DFT results

Task: estimate the DFT-r2SCAN result for hexagonal AgCd₃ (0001) (space group P6̄m2).
Answer: surface energy 0.56 J/m2

Task: estimate the DFT-r2SCAN result for triclinic Mn₃ScO₆ (space group P1).
Answer: computed band gap 0.65 eV

Q: What does DFT-r2SCAN give for rhombohedral SrCaSn₂O₆ (space group R3)?
A: The shear modulus is 55 GPa and the Young's modulus is 145 GPa.

Task: estimate the DFT-r2SCAN result for trigonal CsCaWReO₈ (space group P3m1).
Answer: density 4.29 g/cm³, energy above competing phases 64 meV/atom and cohesive energy 5.82 eV/atom

Q: What does r²SCAN+U give for orthorhombic BaPbFeNbO₆ (space group Aem2)?
A: The computed band gap is 2.44 eV.

Task: estimate the DFT-HSE06 result for monoclinic KNaCaSiS₄ (space group Cc).
Answer: magnetic moment 0.00 μB/atom

Task: estimate the G₀W₀@r²SCAN result for Ba3Sn2O5S2 (space group I213).
Answer: electrons' onset of fast impact ionisation by G0W0 9.7 eV, computed band gap by G0W0, as the ionisation rates use it 2.54 eV, holes' onset of fast impact ionisation by G0W0 7.2 eV and lifetime of electrons 15 eV above the conduction bottom by G0W0 0.96 fs

Q: What does PBEsol, with the gap widened to HSE06's give for monoclinic BeP₂ (space group P2₁) (carriers: electrons)?
A: The electronic permittivity with the gap widened to HSE06's is 8.7 and the static permittivity with the gap widened to HSE06's is 9.1.

Q: What does r²SCAN+U give for triclinic Ba₂Mn₂TiSi₂O₉(PO₄) (space group P1̄) (remark: the magnetic order is undecided)?
A: The magnetic moment is 0.43 μB/atom.

Task: estimate the DFT-HSE06 result for monoclinic Cu₂Al₂Te₃Se (space group C2).
Answer: computed band gap 2.05 eV

Task: estimate the phonons at Γ and the response to a field (r²SCAN) result for cubic Au₃Ge₂Si₃P₆ (space group I4̄3m) (temperature: 900, bands: hse06, carriers: holes, doping: 19).
Answer: static permittivity, as AMSET was given it 24.1 and polar phonon's effective energy 13 meV

Q: What does DFT-r2SCAN give for tetragonal Ta₄PtP (101) (space group P4/mcc)?
A: The surface energy is 2.37 J/m2.

Q: What does DFT-HSE06 give for triclinic Hg₂CdZnSeS₃ (space group P1)?
A: The computed band gap is 1.26 eV.

Task: estimate the DFT-r2SCAN result for hexagonal Hf₅Si₃ (space group P6₃/mcm).
Answer: formation energy -0.79 eV/atom
In experiments on it, the formation enthalpy is -133.5 kcal/mol, or -0.7236 eV/atom (298 K).

Q: What does Boltzmann equation in the hybrid HSE06, with Al's mass set to 80 give for AlC2P (space group I-42d) (temperature: 300, mass of: Al, mass: 80.0)?
A: The share of the lattice thermal conductivity that is tunnelling between modes at 300 K by the Boltzmann equation in HSE06, with one element's mass changed is 0.21 %, the share of the heat-carrying phonons' scattering that is by four-phonon collisions at 300 K by the Boltzmann equation in HSE06, with one element's mass changed is 1.7 %, the free path beyond which half of the heat is carried at 300 K by the Boltzmann equation in HSE06, with one element's mass changed is 921.8 nm, the lattice thermal conductivity along a at 300 K by the Boltzmann equation in HSE06, with one element's mass changed is 150.73 W/(m K), the lattice thermal conductivity along b at 300 K by the Boltzmann equation in HSE06, with one element's mass changed is 150.73 W/(m K) and the lattice thermal conductivity along c at 300 K by the Boltzmann equation in HSE06, with one element's mass changed is 129.50 W/(m K).

Task: estimate the DFT-r2SCAN result for monoclinic Li₂CuVSe₂S₂ (space group P2).
Answer: density 2.92 g/cm³, energy above competing phases 18 meV/atom and cohesive energy 3.85 eV/atom

Task: estimate the r²SCAN+D4 result for triclinic (BF₃)(SOF₂)(CF₄)₂ (space group P1).
Answer: shear modulus 3 GPa and Young's modulus 7 GPa

Q: What does DFT-PBEsol give for orthorhombic ReRhSi₃ (space group Pbcn)?
A: The volume is 14.0 Å³/atom.

Task: estimate the DFT-r2SCAN result for tetragonal NbMoGeSi₃ (space group P4mm).
Answer: shear modulus 160 GPa and Young's modulus 373 GPa

Q: What does r²SCAN+rVV10 give for La7Te8 (space group Cmcm)?
A: The magnetic moment is 0.00 μB/atom.

Q: What does DFT-r2SCAN give for rhombohedral AuAlSeS (space group R3m)?
A: The magnetic moment is 0.00 μB/atom.

Task: estimate the DFT-r2SCAN result for BaNb3O6 (space group P6322).
Answer: plasma frequency along a 2.44 eV, plasma frequency along b 2.44 eV and plasma frequency along c 0.14 eV

Task: estimate the G0W0 with spin-orbit coupling result for AcSeS (space group Pnma).
Answer: computed band gap 1.05 eV

Q: What does rev-vdW-DF2 give for rhombohedral PbGe₂Te₄ (space group R3̄m)?
A: The volume is 29.3 Å³/atom.

Task: estimate the DFT-r2SCAN result for monoclinic Ni₈Ge₃O₁₂(AsO₄) (space group Pm).
Answer: bulk modulus 196 GPa

Q: What does DFT-r2SCAN give for tetragonal Cu₂BeSiS₄ (space group I4̄2m)?
A: The bulk modulus is 94 GPa.

Q: What does DFT-r2SCAN give for orthorhombic NaZnSnBi (space group P2₁2₁2₁)?
A: The formation energy is -0.17 eV/atom.

Task: estimate the r²SCAN+rVV10 result for orthorhombic K₂NaTeSe₂Cl (211) (space group Amm2) (remark: may be polar).
Answer: surface energy 0.37 J/m2

Task: estimate the r²SCAN+DMFT at 600 K with no U on the anions, paramagnetic, from the conductivity under 0.5 eV result for orthorhombic CrO₂ (space group Cmcm) (double counting: following, bands: r2scan, kelvin: 600, wavelength: 633) (remark: as a metal, which may be false).
Answer: plasma energy of the conductivity under 0.5 eV by DMFT 1.87 eV

Task: estimate the r²SCAN+rVV10 result for cubic Ba₂CdTaO₆ (space group Fm3̄m).
Answer: volume 14.5 Å³/atom

Task: estimate the r²SCAN+D4 result for rhombohedral LiB (space group R3̄m).
Answer: shear modulus 39 GPa and Young's modulus 87 GPa

Task: estimate the Meep, on r²SCAN with the gap of HSE06 result for trigonal ordered In₀.₇₅Al₀.₂₅Se (space group P3m1).
Answer: wire-grid extinction ratio at 248 nm 42.2 dB and wire-grid transmittance at 248 nm 41 %